Simulation summary

We ran RPBE on a substitutional Ti impurity at the Al site (Ti$_{\mathrm{Al}}$) in CsCl-type AlRu (remark: not checked against measurements) and found that its relaxation volume ΔV$_{rel}$ is 2.3 Å³, its strain derivative of the formation energy under tensile biaxial strain in the (001) plane is -29 meV/% and its formation energy change per unit tensile strain under [100] uniaxial stress is -10 meV/%.
When a substitutional Mg impurity at the Co site (Mg$_{\mathrm{Co}}$) in fluorite-type CoSi$_{2}$ is calculated with DFT-PBEsol (remark: not checked against measurements), the relaxation volume ΔV$_{rel}$ is 14.6 Å³, the strain derivative of the formation energy under tensile biaxial strain in the (001) plane is -138 meV/% and the formation energy change per unit tensile strain under [100] uniaxial stress is -43 meV/%.
We ran DFT-HSE06 on a substitutional Li impurity at the Mg site (Li$_{\mathrm{Mg}}$) in cubic magnesium oxide MgO (No. 225) (in its lowest form at each charge) (remark: not checked against measurements) and found that its relaxation volume of the defect with charge +1, electron chemical potential at the VBM is 1.6 Å³ and its charge-state +1 relaxation volume, Fermi level pinned to the conduction band edge is 11.9 Å³.
When F on O's site next to F on O's site in monoclinic HfO2 (P21/c) (in its lowest form at each charge) is calculated with DD-r2SCAN (remark: the pair may not be bound; not checked against measurements), the relaxation volume of the defect with charge +2, electron chemical potential at the VBM is -0.6 Å³, the charge-state +2 relaxation volume, Fermi level pinned to the conduction band edge is 1.9 Å³, the dΔE_f/dε for (001) in-plane biaxial strain (positive in tension), q = +2, ε$_{F}$ = 0 at the VBM is 16 meV/% and the strain coefficient of the formation energy for uniaxial stress along [100], tension positive, charge state q = +2, E$_{F}$ = VBM is 69 meV/%.
When a substitutional Be impurity at the Al site (Be$_{\mathrm{Al}}$) in B2 AlNi is calculated with DFT-PBEsol (remark: not checked against measurements), the relaxation volume ΔV$_{rel}$ is -5.3 Å³, the strain derivative of the formation energy under tensile biaxial strain in the (001) plane is 40 meV/% and the formation energy change per unit tensile strain under [100] uniaxial stress is 12 meV/%.
We ran DFT-HSE06 on a Ni interstitial defect (Ni$_{\mathrm{i}}$) in alpha-GaN (in its lowest form at each charge) (remark: not checked against measurements) and found that its relaxation volume of the defect with charge +1, electron chemical potential at the VBM is 11.2 Å³, its charge-state +1 relaxation volume, Fermi level pinned to the conduction band edge is 17.3 Å³, its dΔE_f/dε for (001) in-plane biaxial strain (positive in tension), q = +1, ε$_{F}$ = 0 at the VBM is -233 meV/%, its dE_f/dε for uniaxial stress ∥ [100] (ε > 0 in tension, q = +1, E$_{F}$ = E$_{VBM}$, min. over orientations) is -87 meV/% and its upper limit over orientations of the formation energy vs. tensile strain slope, uniaxial stress along [100], charge +1, Fermi energy at the valence band edge is -63 meV/%.
When Cl on O's site in monoclinic ZrO2 (P21/c) (in its lowest form at each charge) is calculated with DFT-HSE06 (remark: not checked against measurements), the relaxation volume of the defect with charge -1, electron chemical potential at the VBM is 7.1 Å³, the charge-state -1 relaxation volume, Fermi level pinned to the conduction band edge is 7.7 Å³, the dΔE_f/dε for (001) in-plane biaxial strain (positive in tension), q = -1, ε$_{F}$ = 0 at the VBM is -305 meV/% and the strain coefficient of the formation energy for uniaxial stress along [100], tension positive, charge state q = -1, E$_{F}$ = VBM is -62 meV/%.
We ran DFT-r2SCAN on a F–As defect pair (F$_{\mathrm{i}}$–As$_{\mathrm{Si}}$) in diamond cubic Si (No. 227) (in its lowest form at each charge) (remark: the pair may not be bound) and found that its relaxation volume of the defect with charge +2, electron chemical potential at the VBM is 15.9 Å³, its charge-state +2 relaxation volume, Fermi level pinned to the conduction band edge is 10.2 Å³, its lowest (most negative or least positive) strain derivative of the formation energy among defect orientations, (001) biaxial tension, charge state +2, Fermi level at the valence band maximum is -123 meV/%, its max. slope of formation energy vs. (001) biaxial tensile strain across orientational variants of the defect, q = +2, E$_{F}$ = VBM is -121 meV/%, its dE_f/dε for uniaxial stress ∥ [110] (ε > 0 in tension, q = +2, E$_{F}$ = E$_{VBM}$, min. over orientations) is -100 meV/% and its upper limit over orientations of the formation energy vs. tensile strain slope, uniaxial stress along [110], charge +2, Fermi energy at the valence band edge is -13 meV/%.
We ran DFT-PBEsol on a substitutional Ru impurity at the Ti site (Ru$_{\mathrm{Ti}}$) in rock-salt CTi (remark: not checked against measurements) and found that its relaxation volume ΔV$_{rel}$ is -1.3 Å³, its strain derivative of the formation energy under tensile biaxial strain in the (001) plane is 34 meV/% and its formation energy change per unit tensile strain under [100] uniaxial stress is 14 meV/%.
When Cl trapped at a vacancy of Al in Ni3Al (Pm-3m) (Cl next to 12 Ni) is calculated with DFT-r2SCAN (remark: run without spin, though r2SCAN would give the crystal moments; rough, from a coarse k-mesh), the relaxation volume ΔV$_{rel}$ is 5.0 Å³.
We ran RPBE on a substitutional Pt impurity at the Ti site (Pt$_{\mathrm{Ti}}$) in rock-salt NTi (No. 225) (remark: not checked against measurements) and found that its relaxation volume ΔV$_{rel}$ is 7.2 Å³, its biaxial strain coefficient of the defect formation energy ((001) plane, tensile positive), lowest value over all orientations is -204 meV/%, its max. slope of formation energy vs. (001) in-plane biaxial tensile strain across orientational variants of the defect is -138 meV/%, its strain derivative of the defect formation energy for uniaxial stress along [100] (tensile strain positive), minimum over defect orientations is -109 meV/% and its strain derivative of the defect formation energy for uniaxial stress along [100] (tensile strain positive), maximum over defect orientations is -56 meV/%.
We ran DFT-r2SCAN on interstitial Si in WSi2 (I4/mmm) (remark: another form has nearly the same energy) and found that its relaxation volume V$_{rel}$ calculated with a supercell of 225 lattice sites is 19.3 Å³ and its nearest defect atom–Si distance is 2.18 angstrom.
We ran DFT-HSE06 on an O–O defect pair (O$_{\mathrm{i}}$–O$_{\mathrm{i}}$) in monoclinic indium gallium zinc oxide InGaZnO$_{4}$ (No. 10) (with its cations ordered, in its lowest form at each charge) (remark: the pair may not be bound; not checked against measurements) and found that its relaxation volume of the defect with charge +2, electron chemical potential at the VBM is 26.1 Å³, its charge-state +2 relaxation volume, Fermi level pinned to the conduction band edge is 33.5 Å³, its dΔE_f/dε for (001) in-plane biaxial strain (positive in tension), q = +2, ε$_{F}$ = 0 at the VBM is -138 meV/% and its strain coefficient of the formation energy for uniaxial stress along [100], tension positive, charge state q = +2, E$_{F}$ = VBM is -20 meV/%.
When a substitutional Zn impurity at the Al site (Zn$_{\mathrm{Al}}$) in corundum (Al$_{2}$O$_{3}$) (in its lowest form at each charge) is calculated with DFT-HSE06 (remark: not checked against measurements), the V$_{rel}$ (q = 0) is 4.5 Å³.
When a Cl interstitial defect (Cl$_{\mathrm{i}}$) in tetragonal Al-Ti compound Al$_{3}$Ti (No. 139) (D022 structure) is calculated with DFT-r2SCAN (remark: a host atom left its site as it relaxed), the relaxation volume V$_{rel}$ calculated with a supercell of 256 lattice sites is 26.6 Å³ and the nearest defect atom–Al distance is 2.10 angstrom.
We ran DFT-r2SCAN on a H–O defect pair (H$_{\mathrm{i}}$–O$_{\mathrm{C}}$) in 4H-CSi (in its lowest form at each charge) (remark: the pair may not be bound; not checked against measurements) and found that its relaxation volume of the defect with charge +3, electron chemical potential at the VBM is 1.7 Å³, its charge-state +3 relaxation volume, Fermi level pinned to the conduction band edge is 2.7 Å³, its dΔE_f/dε for (001) in-plane biaxial strain (positive in tension), q = +3, ε$_{F}$ = 0 at the VBM is -134 meV/%, its dE_f/dε for uniaxial stress ∥ [100] (ε > 0 in tension, q = +3, E$_{F}$ = E$_{VBM}$, min. over orientations) is -85 meV/% and its upper limit over orientations of the formation energy vs. tensile strain slope, uniaxial stress along [100], charge +3, Fermi energy at the valence band edge is -32 meV/%.